DFT results

DFT-r2SCAN predicts that Ir2PaB2C (space group I4/mmm) has a magnetic moment of 0.11 μ_B/atom.
DFT-r2SCAN predicts that Cd2SbO6P (space group Cmc21) has a magnetic moment of 0.00 μ_B/atom.
DFT-r2SCAN predicts that TlPd3 (space group Fm-3m) has a magnetic moment of 0.00 μ_B/atom.
r2SCAN+rVV10 gives demicheleite-(Br) (BiSBr) (space group Pnma) a magnetic moment of 0.00 μ_B/atom.
r2SCAN+rVV10 gives CrPbO4 (space group I41/a) a magnetic moment of 0.00 μ_B/atom.
DFT-r2SCAN gives HfInS2 (space group R-3m) a magnetic moment of 0.00 μ_B/atom.
DFT-r2SCAN gives LaYAc2O6 (space group P21/c) a magnetic moment of 0.00 μ_B/atom.
DFT-r2SCAN predicts that Y8Sb7 (space group Fm-3m) has a magnetic moment of 0.00 μ_B/atom.